DFT results

Compound & Symmetry & Case & Theory & Mean in-plane Cauchy stress at a biaxial strain of 0.8% [GPa] & Mean in-plane Cauchy stress at a biaxial strain of 2% [GPa] & Mean in-plane Cauchy stress at a biaxial strain of 4% [GPa] & Mean in-plane Cauchy stress at a biaxial strain of 6% [GPa] \\
\hline
LiTaO3 & R3c & LiNbO3-type structure, in biaxial tension in (11-20), equal strains in the plane, free along its normal & r2SCAN meta-GGA & 2.41 & 5.65 & 10.1 & 13.0 \\